First-principles data

compound	system	functional	remark	adsorption energy (negative if bound) [eV]
SiHMe3 adsorbed on Ge(100)-(2×1), with one OH and one H on each dimer, and every OH on the same side of the row	0.78 intact molecules per nm²	HSE06-D3//r2SCAN+rVV10	not checked against measurements; at best metastable, as a reacted form is lower in r2SCAN+rVV10	-0.44
O₂/β-Si₃N₄(0001) with 6.0 nm⁻² Si–H and 6.0 nm⁻² NH	0.67 intact molecules per nm²	rev-vdW-DF2//r2SCAN+rVV10	not checked against measurements; at best metastable, as a reacted form is lower in r2SCAN+rVV10; a bond of the surface opens	-1.84